At the LAK on r²SCAN geometries level, an O atom (bonded to 3 Ga at 1.85 to 2.21 Å) in amorphous Ga2O3 (defect-free, quenched sample 5) (remark: such values missed their lab check; a learned potential made the glass) shows a C_Q (e²qQ/h) of ¹⁷O of 6.42 MHz.

According to RPBE ΔSCF on r²SCAN+rVV10 geometries, an N atom (in C2H6N; bonded to 2 C, and to 2 Mo of the surface; one of 2 alike) of the adsorbed product of the step Ti(NMe2)3* → Ti(NMe2)2* + NMe2* (earlier: Ti(NMe2)4 dissociates at its bond to NMe2) on pristine molybdenum (110) substrate (coverage 0.89 per nm²) (remark: its lab check passed, but had no case like this; the product may have lower forms) has a N 1s core-level binding energy (CLBE, Fermi-level reference, aligned to one measured peak) of 398.48 eV.

At the DFT (r2SCAN) level, a Ga atom (bonded to 4 O; to 5 O without the defect; 2.89 Å from the defect) at an O vacancy holding one H (charge +1; as H on metal; the missing O was bonded to 3 Ga; nearest metals Ga at 1.6 Å, Ga at 2.8 Å, Ga at 2.9 Å, In at 3.1 Å and Ga at 3.5 Å) in amorphous oxide of In and Ga in the atomic ratio 1:2 (remark: not checked against measurements; a learned potential made the glass; without the cell's charged background, about 0.2 eV higher per unit of positive charge; with the core hole its sign may differ) shows a Ga 1s binding energy shift without final-state effects, relative to the Ga average in the defect-free film of 0.60 eV and a defect-induced initial-state shift in the Ga 1s binding energy of the same atom of 0.22 eV.

According to HISS, an O vacancy with added S near the interface of amorphous HfO2 on amorphous In2O3 (1.0 Å into the amorphous HfO2 from interface 1) (remark: one site in one model; a metastable level in HSE06; includes a wider rearrangement of the stack; its depth differs with its charge; the same calculation in HSE06 missed its lab check) has a (+6/+4) charge transition level above the a-In$_2$O$_3$ VBM of 1.98 eV.

At the harmonic transition-state theory on rev-vdW-DF2 level, Ni(cyclo[CCHCHCHCH])(CH$_2$CHCH$_2$)* → Ni(CH$_2$CHCH$_2$)* + cyclo[CCHCHCHCH]* on Al-terminated Ni$_2$Al$_3$(10-11) (remark: this method missed its lab check on barriers; an adsorbate's ring lies on the surface, and has nearly left its metal) shows a log10 of the rate constant of the forward reaction in s⁻¹ at 200 °C of 8.8, a log10 of the rate constant of the forward reaction in s⁻¹ at 300 °C of 9.5 and a log10 of the rate constant of the forward reaction in s⁻¹ at 400 °C of 10.1.

According to RPBE//rev-vdW-DF2, Ru(chd)(CO)3 adsorbed on Ru(10-15) precovered with 5.9 O per nm² (1.69 nm² cell, chd: 1,3-cyclohexadiene) (remark: the same calculation in rev-vdW-DF2 missed its lab check on clean surfaces; a ligand is bound by another atom than usual; the layer rearranges into a higher form than its reference, and a lower one may exist; an adsorbed state may be short-lived; it may split as it lands; the search may have missed a lower arrangement of the layer; it binds differently on the clean surface) has a weakening of adsorption relative to the clean surface (positive if weaker) of 2.13 eV.

According to RPBE on r²SCAN+rVV10 geometries, a short-circuited TiN(111)/Hf$_{0.5}$Zr$_{0.5}$O$_2$(001)/TiN(111) capacitor with a polar Pca2_1 film and Ti-terminated electrodes (8 cation planes thick, ordered alloy, rock-salt TiN strained to fit the film, abrupt single-domain model, polarization counted from cubic fluorite, polarized from bottom to top, with one added H atom between cation planes 4 and 5 from the bottom, one per 79 Å², neutral cell) (remark: not checked against measurements; the film became distorted at an interface) has a formation energy of the added H, relative to H$_2$ at 0 K, uncorrected of 2.13 eV.

According to LC-ωPBE-D3(BJ)/SMD//B3LYP-D4, the aqueous-phase hydrolysis of the Si-O linkage by water in the SiF$_3$-OSi(OH)$_3$ cluster representing SiO$_2$ (4 further explicit waters, in pure water, associative path) (remark: this method missed its lab check; the vibrations don't confirm a saddle) has a first transition-state free energy referenced to the reactants at infinite separation (silicon–oxygen bond formation, 25 °C) of 27.9 kJ/mol.

According to PBEsol ΔSCF on r²SCAN+rVV10 geometries, a surface O atom (bonded to 2 Hf, and to Al of the adsorbate; level with the adsorbate-free surface's top heavy atom) beside intact adsorbed AlMe3 on bare monoclinic HfO2(-111) (coverage 0.76 per nm²) (remark: its lab check passed, but had no case like this) has an O 1s BE (vs. E$_{vac}$ of the adsorbate-free surface, one-point calibration to experiment) of 535.27 eV and an oxygen 1s core-electron binding energy shift (ΔCEBE) from the same level in the substrate of -0.39 eV.

At the r²SCAN+rVV10 level, an IrO$_2$(110)/BaTiO$_3$(001)/IrO$_2$(110) capacitor (P4mm film, O-terminated electrodes) under short-circuit conditions (11 cation planes thick, ending in BaO, rutile IrO2 strained to fit the film, single domain, polarity named as it started, at the interface that the polarization points away from) (remark: not checked against measurements; the film didn't stay uniform, so its phase and any polarization are only the starting ones; an interface reacted) shows an areal density of O(film)–Ir(electrode) contacts of 3.8 per nm², a shortest O(film)–Ir(electrode) distance of 1.92 Å, an avg. contact length, film O to electrode Ir of 1.95 Å, an areal density of Ba(film)–O(electrode) contacts of 11.4 per nm², a shortest Ba(film)–O(electrode) distance of 2.52 Å and an avg. contact length, film Ba to electrode O of 2.81 Å.

According to r²SCAN+rVV10//rev-vdW-DF2, the reaction [CH3][N]1[SiH]2[N]([CH3])[C]12[CH3]* → [CH3][N]1[Si]2[N]([CH3])[C]12[CH3]* + H* on Ni(111) (remark: not checked against measurements) has a reaction energy E$_{rxn}$, non-interacting separate adsorbates of -0.25 eV.

According to r²SCAN-D4//ωB97X-D3(BJ), the gas-phase dissociative electron attachment e⁻ + SnCl3(hfac) → SnCl2(hfac) + Cl⁻ (hfac: hexafluoroacetylacetonato) (remark: not checked against measurements) has a thermodynamic threshold energy at 0 K of -0.24 eV.

At the r²SCAN ΔSCF on r²SCAN+rVV10 geometries level, an O atom (in C8H19O3Ti; bonded to C and Ti; one of 2 alike) of the adsorbed product of the step O-Ti(OtBu)3* + H2O → O-Ti(OH)(OtBu)2* + tBuOH (earlier: Ti(OtBu)4 binds at O-H and loses OtBu as tBuOH) on OH-terminated anatase TiO$_2$(001) (4.7 terminal OH nm⁻²) (coverage 0.78 per nm²) (remark: not checked against measurements; the real surface's full reconstruction is left out; the product may have lower forms) shows a core-level O 1s binding-energy shift (relative to O bonded to C and Ti in gaseous Ti(OtBu)4) of 0.39 eV, an initial-state part of the O 1s shift (relative to O bonded to C and Ti in gaseous Ti(OtBu)4) of 1.50 eV and a final-state (screening) part of the O 1s shift (relative to O bonded to C and Ti in gaseous Ti(OtBu)4) of -1.11 eV.

According to PBEsol at r²SCAN's lattice, In-site Ge neighboring O-site N (Ge$_\text{In}$–N$_\text{O}$) in c-indium oxide (charge +3, C1 symmetry, local vibrational mode: the highest of 2, mainly a stretch of O-N) (remark: its lab check passed, but had no case like this) has a harmonic wavenumber ν̃ of 1105 cm-1.

At the DFT-PBEsol level, the band of the O-H stretch of weakly hydrogen-bonded OH bonded to Si (the higher in wavenumber of 2 such; 2 modes per cell) at the reacting site before the step O-SiMe3* + AlMe3 → O-AlMe2* + SiMe4 (earlier: SiMe3(NMe2) binds at O-H and loses NMe2 as HNMe2) on SiO$_2$(101) (α-cristobalite, 4.9 single silanols/nm²) (1.6 nm² cell) (remark: not checked against measurements; rough, from few k-points) shows an in-plane IR intensity per cell (x + y) of 880 km/mol.

At the r²SCAN+rVV10 level, the reaction Si-CH3 + CH3OH → Si-OCH3 + CH4 of one molecule with one Si-CH3 bond in porous organosilicate glass (SiCOH) with a CH3:Si ratio of 2:3 (Si$_{27}$C$_{18}$O$_{45}$H$_{54}$ model) (at one 1.83 Å bond picked as typical, with the attacked Si bonded to 3 O and 1 C, and the leaving C to 3 H and 1 Si at angles of 110°, 110° and 112° to the bond, with the molecule beside it, before it reacts) (remark: the glass is a bond-switching model) shows a r(Si_attacked–C_leaving) of 1.83 Å, an internuclear distance r between the attacked silicon and the oxygen of the attacking molecule of 7.47 Å, a distance between the O of the molecule and the transferred H of 0.97 Å and an internuclear distance r from the migrating H to the leaving-group C of 6.65 Å.

According to DD-PBE0, Cl interstitial in an amorphous In-Zn mixed oxide (In:Zn = 1:5 by moles of metal) (Fermi level at the conduction band minimum, against ½Cl2) (remark: a learned potential made the glass; not checked against measurements) has a standard deviation of the defect formation energy across sites (q = -1) of 0.38 eV.

According to RPBE at r²SCAN's lattice, N on O's site next to Si on La's site in hexagonal La2O3 (P-3m1) (charge +2, at a 4-fold site of O, C1 symmetry, local vibrational mode: the highest of 5, shared by the defect's N and Si) (remark: its lab check passed, but had no case like this) has a harmonic wavenumber ν̃ of 832 cm-1.

According to HISS, Ga vacancy near the interface of coherently strained Al$_{0.5}$Ga$_{0.5}$N on GaN(0001) (1.6 Å into the GaN from interface 2, the N face, (000-1), of GaN against Al0.5Ga0.5N, at a site bonded to 4 N) (remark: one site in one model; the defect moves or rebonds away from this site; not converged with the cell's size; a broken-symmetry spin state; the same calculation in HSE06 missed its lab check) has a U_eff = E(q+1) + E(q−1) − 2E(q) at q = +2 of -0.85 eV.

According to DFT (r2SCAN), interstitial Ni in amorphous TiO$_2$ (charge +2, mean over cells) (remark: a learned potential made the glass; an electronic state is unsure) has an atoms-in-molecules charge of Ni at the migration TS of 1.20 e, a total magnetization at the diffusion saddle point of 1.3 μB, a d$_{NN}$(Ni) at the migration transition state of 1.82 Å and an E$_{strain}$(TS) of the amorphous host, migration of 2.69 eV.

According to DFT (r2SCAN), an O atom (bonded to 3 Ga; 3.42 Å from the defect) at an O vacancy (charge +2; the missing O was bonded to 3 Ga; nearest metals Ga at 2.0 Å, Ga at 2.2 Å, Ga at 2.2 Å, Ga at 3.1 Å and Ga at 3.6 Å) in amorphous oxide of Ga and Zn in the atomic ratio 5:1 (remark: such values missed their lab check; a learned potential made the glass) has a C_Q (e²qQ/h) of ¹⁷O of 4.83 MHz and an electric-field-gradient (EFG) asymmetry η of 0.19.

At the RPBE//rev-vdW-DF2 level, CH$_3$CH$_2$CH$_2$CH$_3$* → CH$_3$CH$_2$CH$_2$CH$_2$* + H* on Si-terminated TiSi(210) (b < c < a) (remark: not checked against measurements) shows a reaction energy E$_{rxn}$, non-interacting separate adsorbates of 0.74 eV.

At the r²SCAN ΔSCF on r²SCAN+rVV10 geometries level, a surface Co atom (bonded to 9 Co, and to W of the adsorbate; 0.1 Å below the adsorbate-free surface's top heavy atom) beside the adsorbed product of the step WF6 → WF5* + F* on pristine cobalt (0001) substrate (coverage 1.19 per nm²) (remark: its lab check passed, but had no case like this; its calibration, in a metal, may not carry over; the product may have lower forms; about the mean of a spin-split line) shows a Co 2p3/2 core-level binding energy (CLBE, Fermi-level reference, aligned to one measured peak) of 778.63 eV.

At the r²SCAN on HSE06 geometries level, C on B's site next to a vacancy of N in h-BN (P63/mmc) (at the measured lattice, charge +1, spin 1/2, about C2v symmetry, nucleus: B with 3 N at 1.44 to 1.50 Å, 2.45 Å from the atom with the most spin, mean of 2 alike) shows a C$_Q$(¹¹B) of 3.64 MHz and a spin density integrated over the atom's Voronoi cell of 0.008 electrons.

According to r²SCAN+rVV10, the band of the bend of SiH bonded to three Ir (the higher in wavenumber of 2 such; one mode per cell) at the reacting site after the step SiH3* → SiH2* + H* (earlier: SiH4 dissociates at its bond to H) on pristine Ir(111) slab (1.0 nm² cell) (remark: such values missed their lab check in r2SCAN+rVV10; one H had left the Si atom beforehand, which the equation doesn't show; the product may have lower forms) has a band position (harmonic approximation) of 605 cm-1 and a harmonic wavenumber with deuterium substituted for hydrogen of 429 cm-1.

At the PBEsol ΔSCF on r²SCAN+rVV10 geometries level, a Cl atom (bonded to Al of the surface; accepting an H bond from O) of reacted HCl (split into Cl (on Al) and H (on O)) on bare α-Al2O3(1-102) (coverage 0.82 per nm²) (remark: not checked against measurements; other products may be lower) shows a chemical shift ΔE$_b$ of the chlorine 2p3/2 binding energy relative to chlorine bonded to hydrogen in HCl vapour of -3.71 eV.

At the r²SCAN molecular dynamics level, one impact of a neutral 25 eV He atom on structurally rearranged model of a-Si$_3$N$_4$ with F and NH species (incident along the normal, aimed at a point 0.1 Å from the highest Si atom, on a line that passes 0.69 Å from F 0.6 Å above the top and 0.10 Å from Si 0.8 Å below the top, slab at 0 K, depths below the host's highest atom, negative above it) (remark: one trajectory, not a mean; a learned potential made the glass) shows a potential energy change ΔV at 11 fs along the trajectory of 2.80 eV, a potential energy change ΔV at 13.3 fs along the trajectory of 4.43 eV, a potential energy change ΔV at 23.9 fs along the trajectory of 8.29 eV, a potential energy change ΔV at 36.4 fs along the trajectory of 7.34 eV, a potential energy change ΔV at 44.9 fs along the trajectory of 8.39 eV and a potential energy change ΔV at 56.1 fs along the trajectory of 9.68 eV.

At the DFT (r2SCAN) level, an additional N atom in a-Ru$_{72}$B$_{28}$ (in one cell, at the most stable site, with nearby atoms Ru 1.98, Ru 1.99, Ru 2.02, Ru 2.03, Ru 2.05 Å away, without zero-point energy) (remark: not checked against measurements; a most stable site has a host atom moved to another place, and a lower one may have been missed; a learned potential made the glass) shows a solution energy E$_{sol}$ at the lowest-energy site (per atom, referenced to N$_2$ gas) of 0.28 eV.

According to hybrid DFT (HSE06), Ta on Al's site in wurtzite AlN (P63mc) (charge +1, 1 unpaired electron) (remark: from a small supercell, whose images affect the defect strongly; the force constants are rough) has a Ta self-force constant along the softest principal axis of 21.1 eV/Å², an on-site force constant of Ta along the intermediate principal axis of 23.7 eV/Å² and an on-site force constant of Ta along the stiffest direction of 32.3 eV/Å².

According to B2GP-PLYP-D3(BJ)//ωB97X-D3(BJ), the polar dissociation of an isolated Cr(CO)$_5$(PH$_3$) molecule to Cr(CO)$_5$⁻ and PH$_3$⁺ by electron impact (remark: not checked against measurements; spin-contaminated) has a thermodynamic threshold energy at 0 K of 9.80 eV.

At the PBEsol at r²SCAN's lattice level, H in an interstitial position neighboring H in an interstitial position (H$_\text{i}$–H$_\text{i}$) in alpha-tin monoxide (P4/nmm) (charge 0, C4v symmetry, local vibrational mode: the highest of 3, mainly a stretch of H-H) shows a harmonic wavenumber ν̃ of 3808 cm-1.

At the DFT (r2SCAN) level, a single Fe atom inserted into an organosilicate glass network (SiCOH) with a 2:3 ratio of methyl groups to Si atoms (charge +1, Fermi level at mid-gap, mean over cells' lowest sites) (remark: not checked against measurements; the glass is a bond-switching model) shows a solution energy with bulk iron as the reference state of 3.02 eV and a dissolution energy with respect to a free Fe atom of -1.60 eV.